Compound, Space group, Theory, Result
CdSnP14, Pnma, r2SCAN, "electrons per atom (filled shells, P 3p) 3.4; band centre from the valence band top (filled shells, P 3p) -3.86 eV"
hafnium rhodium arsenide (Hf2Rh5As), Pbam, r2SCAN, "electrons per atom (filled shells, Hf 5d) 2.8; band centre from the Fermi level (filled shells, Hf 5d) -3.55 eV; electrons per atom (filled shells, Rh 4d) 8.3; band centre from the Fermi level (filled shells, Rh 4d) -2.96 eV; electrons per atom (filled shells, As 4s) 1.5; band centre from the Fermi level (filled shells, As 4s) -12.79 eV"
Sc3Pd2Zn9, Immm, r2SCAN, "electrons per atom (filled shells, Sc 3d) 2.1; band centre from the Fermi level (filled shells, Sc 3d) -1.74 eV; electrons per atom (filled shells, Pd 4d) 9.5; band centre from the Fermi level (filled shells, Pd 4d) -3.39 eV; electrons per atom (filled shells, Zn 3d) 10; band centre from the Fermi level (filled shells, Zn 3d) -7.52 eV"
K5TiCl8, Cmmm, r2SCAN+U+rVV10, "electrons per atom (filled shells, K 3p) 6.0; band centre from the valence band top (filled shells, K 3p) -12.65 eV; electrons per atom (filled shells, Ti 3d) 2.4; electrons per atom (filled shells, Cl 3p) 5.7; band centre from the valence band top (filled shells, Cl 3p) -2.56 eV"
sodium silver fluoride (Na3Ag5F8), R-3m, r2SCAN, "electrons per atom (filled shells, Ag 4d) 9.9; band centre from the valence band top (filled shells, Ag 4d) -1.85 eV; electrons per atom (filled shells, F 2p) 5.7; band centre from the valence band top (filled shells, F 2p) -4.29 eV"
Cs2SiH5F, I4mm, r2SCAN, "electrons per atom (filled shells, F 2p) 5.7; band centre from the valence band top (filled shells, F 2p) -4.63 eV"
garnet-type Sc2Ca3Ge3O12, -, r2SCAN, "electrons per atom (filled shells, Sc 3d) 1.2; band centre from the valence band top (filled shells, Sc 3d) -2.34 eV; electrons per atom (filled shells, Ge 4s) 0.5; band centre from the valence band top (filled shells, Ge 4s) -6.33 eV; electrons per atom (filled shells, Ge 4p) 1.0; band centre from the valence band top (filled shells, Ge 4p) -3.51 eV"
Cu-Ag-In compound CuAg2In2, C2/c, r2SCAN, "electrons per atom (filled shells, In 5p) 2.3; band centre from the Fermi level (filled shells, In 5p) -3.56 eV"
Ti6TaIn5, Cmmm, r2SCAN, "electrons per atom (filled shells, In 5p) 2.5; band centre from the Fermi level (filled shells, In 5p) -2.97 eV"
Co2Ni8Zn, C2/m, r2SCAN, "electrons per atom (filled shells, Co 3d) 7.7; band centre from the Fermi level (filled shells, Co 3d) -3.05 eV; electrons per atom (filled shells, Ni 3d) 8.8; band centre from the Fermi level (filled shells, Ni 3d) -2.27 eV; electrons per atom (filled shells, Zn 3d) 10; band centre from the Fermi level (filled shells, Zn 3d) -7.46 eV"
C4H17MnN3O10S, P-1, r2SCAN+U+rVV10, "electrons per atom (filled shells, C 2p) 2.4; band centre from the valence band top (filled shells, C 2p) -5.77 eV; electrons per atom (filled shells, O 2p) 5.0; band centre from the valence band top (filled shells, O 2p) -4.95 eV; electrons per atom (filled shells, S 3p) 1.2; band centre from the valence band top (filled shells, S 3p) -7.56 eV"
Ag-Zn-In compound Ag3Zn2In2, P-1, r2SCAN, "electrons per atom (filled shells, Ag 4d) 9.8; band centre from the Fermi level (filled shells, Ag 4d) -5.21 eV; electrons per atom (filled shells, Zn 3d) 10; band centre from the Fermi level (filled shells, Zn 3d) -7.83 eV; electrons per atom (filled shells, In 5s) 1.5; band centre from the Fermi level (filled shells, In 5s) -5.76 eV"
Ir2Nb2GeSi, Pm, r2SCAN, "electrons per atom (filled shells, Nb 4d) 4.1; band centre from the valence band top (filled shells, Nb 4d) -2.37 eV; electrons per atom (filled shells, Ir 5d) 7.9; band centre from the valence band top (filled shells, Ir 5d) -3.29 eV; electrons per atom (filled shells, Ge 4s) 1.4; band centre from the valence band top (filled shells, Ge 4s) -8.88 eV"
La-Ir-Ga compound LaIr3Ga4, P4/mmm, r2SCAN, "electrons per atom (filled shells, La 5d) 2.0; band centre from the Fermi level (filled shells, La 5d) -3.12 eV; electrons per atom (filled shells, La 4f) 0.2; band centre from the Fermi level (filled shells, La 4f) -2.18 eV; electrons per atom (filled shells, Ir 5d) 8.1; band centre from the Fermi level (filled shells, Ir 5d) -2.87 eV"
cobalt palladium telluride (Co2PdTe6), P-31m, r2SCAN+rVV10, "electrons per atom (filled shells, Co 3d) 8.0; band centre from the Fermi level (filled shells, Co 3d) -1.69 eV; electrons per atom (filled shells, Pd 4d) 9.1; band centre from the Fermi level (filled shells, Pd 4d) -3.78 eV; electrons per atom (filled shells, Te 5s) 1.9; band centre from the Fermi level (filled shells, Te 5s) -11.58 eV"
erbium cobalt carbide (ErCoC), P4_2/mmc, r2SCAN, "electrons per atom (filled shells, Er 5d) 2.1; electrons per atom (filled shells, Co 3d) 7.6; band centre from the Fermi level (filled shells, Co 3d) -2.55 eV; electrons per atom (filled shells, C 2p) 3.4; band centre from the Fermi level (filled shells, C 2p) -3.45 eV"